{"formula": "a free-standing (-111) film of 6 cation layers cut from monoclinic (P21/c) HfO2", "case": "2×1 cell, bare, doped with 2 Y for Hf and 1 O vacancy per 87 Å² cell, dopants in the second cation layer", "xc": "one-shot HSE06 on r2SCAN+rVV10 orbitals and geometries", "remark": "not checked against measurements; includes a move of the O vacancy to the surface", "solution energy relative to bixbyite Y2O3 and monoclinic HfO2 [eV per Y]": 0.531}
{"formula": "isolated GaN(0001) slab of 7 cation planes built from the P6_3mc wurtzite phase", "case": "2×2 supercell, 3 OH⁻ added on the face P points toward and 3 H⁺ on the opposite face, 1 substitutional Y_Ga per 35 Å² in the outermost cation layer of the face P points toward", "xc": "one-shot HSE06 on r2SCAN+rVV10 orbitals and geometries", "remark": "not checked against measurements", "solution energy (taking up rock-salt YN and giving off wurtzite GaN) [eV per Y]": -1.659}